Computed values

## KMnCO3F (P-6c2), Cr substituting for Mn, 1 in 6
GGA-PBEsol results
remark: not the ground state
cell spin magnetic moment: 29 μ_B
maximum site-projected spin moment: 4.241 μ_B

## Mg2NiO3 (P-3m1), (11-20)-oriented surface, t_film = 7.5 Å
HISS results
maximum site-projected spin moment: 1.764 μ_B

## HfSn3S7Te (P3m1), Sc substituting for Hf, 1 in 4
DFT-LDA results
mean density of states in a window of roughly ±0.4 eV centred on EF: 0.204 states/eV per atom

## MgLaNi2P2 (P-3m1), Li_Mg center, 1 out of 4
GGA-PBEsol results
mean density of states in a window of roughly ±0.4 eV centred on EF: 0.484 states/eV per atom